{"formula": "INbO2", "sg": "Pnma, orthorhombic", "xc": "TASK", "median energy of the optical transitions [eV]": 5.932}
{"formula": "Mg4Se3O", "sg": "Pm-3m", "xc": "ωB97X", "median energy of the optical transitions [eV]": 12.10}
{"formula": "MgTeMoO6", "sg": "P21212", "xc": "rev-vdW-DF2", "median energy of the optical transitions [eV]": 6.525}
{"formula": "O8Sr3Ta2", "sg": "R-3m, rhombohedral", "xc": "r2SCAN", "median energy of the optical transitions [eV]": 9.394}
{"formula": "S5Sb2Si2Te", "sg": "P1, triclinic", "xc": "r2SCAN+D3(BJ)", "median energy of the optical transitions [eV]": 3.794, "energy of mixing from SiSbTe3 and SiSbS3 in the R-3 structure [meV/atom]": 7.140}
{"formula": "C2N4Sn", "sg": "Pn-3m, cubic", "xc": "r2SCAN", "median energy of the optical transitions [eV]": 7.546}
{"formula": "HfIn4O12Sn2", "sg": "P1, triclinic", "xc": "MVS", "median energy of the optical transitions [eV]": 9.669}
{"formula": "Al4C3", "sg": "C2/m, monoclinic", "xc": "PBEsol", "remark": "doubtful: it relaxed to a cell whose proportions differ from the given one's by over 8%", "median energy of the optical transitions [eV]": 5.548}
{"formula": "Ga2GeO5", "sg": "Pnnm, orthorhombic", "xc": "PBEsol", "median energy of the optical transitions [eV]": 9.615}
{"formula": "Ag4B4SSe6Te", "sg": "P1, triclinic", "xc": "M08-HX", "median energy of the optical transitions [eV]": 8.021}
{"formula": "S2Se2SnZn2", "sg": "P2, monoclinic", "xc": "HSE06", "median energy of the optical transitions [eV]": 6.586, "energy of mixing from Zn2SnSe4 and Zn2SnS4 in the P-42m structure [meV/atom]": 5.459}
{"formula": "Cu2Ga2S2Se3Zn", "sg": "Cm, monoclinic", "xc": "HSE06", "median energy of the optical transitions [eV]": 6.244}
{"formula": "BrInO4Sb2", "sg": "P4/mmm, tetragonal", "xc": "rMS-RPBEl", "median energy of the optical transitions [eV]": 5.661}
{"formula": "InGaS3", "sg": "Cmc21", "xc": "r2SCAN", "median energy of the optical transitions [eV]": 6.216}
{"formula": "wurtzite CSi", "case": "O_{C} center, 1 in 18", "xc": "r2SCAN", "median energy of the optical transitions [eV]": 7.009}
{"formula": "Hg2S2Se3Te5Zn8", "sg": "C2, monoclinic", "xc": "CAM-B3LYP", "median energy of the optical transitions [eV]": 8.690}